Simulation summary

zinc-blende GaN, point defect Se(Ga), 1 in 16
functional: HSE06
computed max. energy gap near E_F: 1.363 eV
computed E_gap (HOMO-LUMO): 1.363 eV
total spin magnetic moment of the cell: 1 μB
largest atomic spin magnetic moment: 0.438 μB
expt.: undoped GaN (β, F-43m): band gap 3.23 eV (300 K, direct)

NaSr2Pb2B3N6 (Fmmm)
functional: WC
electron effective mass: 0.47 mₑ